| compound | symmetry | system | method | MLIP-based SCPH anharmonicity σ at T = 600 K excluding zero-point fluctuations |
|---|---|---|---|---|
| thallium mercury gold telluride TlHgAuTe2 | Pnma, no. 62 | temperature: 600 | PET-OMat, anharmonic (SCPH), on a structure that the potential relaxed and DFT didn't | 0.64 |